* Ti₈InSb₂ (C2/m, monoclinic): r²SCAN electron occupation of the 5s subshell per antimony atom 1.5, centre of gravity of the occupied Sb 5s states with respect to the Fermi energy -10.39 eV, electron occupation of the 5p subshell per antimony atom 3.8, centre of gravity of the occupied Sb 5p states with respect to the Fermi energy -3.77 eV
* Ru₂RhAl₃ (P4/mmm, tetragonal): r²SCAN elastic constant C11 360 GPa, elastic constant C12 153 GPa, elastic constant C13 145 GPa, elastic constant C33 369 GPa, elastic constant C44 127 GPa, elastic constant C66 137 GPa
* La2CuZnAl6 (P4mm): r²SCAN lanthanum 5d density of states at the Fermi energy per eV per lanthanum atom 0.31, lanthanum 4f density of states at the Fermi energy per eV per lanthanum atom 0.062, copper 3d density of states at the Fermi energy per eV per copper atom 0.040, zinc 3d density of states at the Fermi energy per eV per zinc atom 0.008, aluminum 3p density of states at the Fermi energy per eV per aluminum atom 0.14
* Ti₃Fe₂Sn₃ (P6̄2m, hexagonal): r2SCAN + spin-orbit coupling MCA constant -0.42 MJ/m³, magnetic anisotropy energy (MAE) -0.18 meV per magnetic atom